Computed values

According to r2SCAN+rVV10, P-WCu$_2$S$_4$ (absolute temperature 600 K) has a lattice thermal conductivity (a) of 4.7 W/(m K), a lattice thermal conductivity (b) of 4.7 W/(m K) and a lattice thermal conductivity (c) of 0.83 W/(m K).

At the r²SCAN level, dissakisite CaLaMgAl$_2$Si$_3$O$_{13}$H (absolute temperature 300 K) shows a lattice thermal conductivity (a) of 3.2 W/(m K), a lattice thermal conductivity (b) of 3.9 W/(m K) and a lattice thermal conductivity (c) of 2.5 W/(m K).